HSE06 ΔSCF on r²SCAN+rVV10 geometries gives a surface Ga atom (bonded to 5 O, and to O of the adsorbate; 1.6 Å below the adsorbate-free surface's top heavy atom) beside intact adsorbed HCOOH on bare β-Ga2O3(010) (coverage 0.73 per nm²) (remark: its lab check passed, but had no case like this; the surface is metastable, as it has a lower form; its calibration, in a metal, may not carry over; at best metastable, as a reacted form is lower; a bond of the surface opens) a Ga 2p3/2 binding energy (referenced to the vacuum level of the adsorbate-free surface, calibrated to one measured line) of 1123.28 eV.